First-principles data

Task: estimate the r2SCAN+rVV10 result for ordered In0.875Al0.125Sb [No. 216].
Answer: average volume per atom 33.9 Å3/atom

Task: estimate the r2SCAN+rVV10 result for Na9CoGe6O18 [No. 146] (ISPIN = 1).
Answer: average volume per atom 12.2 Å3/atom

Task: estimate the HSE06 result for CsScBr4 [Pnma].
Answer: average volume per atom 44.2 Å3/atom

Q: What does r2SCAN+rVV10 give for La2CuSbS5 [No. 62]?
A: The average volume per atom is 22.0 Å3/atom.

Q: What does HSE06 give for RbZnAuTe2 [No. 57]?
A: The average volume per atom is 34.7 Å3/atom.

Task: estimate the r2SCAN result for ordered Ba0.5Sr0.5F2 [No. 123].
Answer: average volume per atom 17.9 Å3/atom

Q: What does r2SCAN give for RbKHfTaON3 [No. 61]?
A: The average volume per atom is 19.2 Å3/atom.

Q: What does r2SCAN give for Sr3LaGa2Ir2As2O6 [No. 99]?
A: The average volume per atom is 15.5 Å3/atom.

Q: What does PBEsol give for Sn2AsSe [No. 166]?
A: The average volume per atom is 24.6 Å3/atom.

Task: estimate the r2SCAN+U result for Cu2O3 [No. 167].
Answer: average volume per atom 9.4 Å3/atom

Task: estimate the r2SCAN result for Ca4C [No. 221].
Answer: average volume per atom 29.9 Å3/atom

Q: What does r2SCAN give for Ca3GeTe4 [R-3m]?
A: The average volume per atom is 31.2 Å3/atom.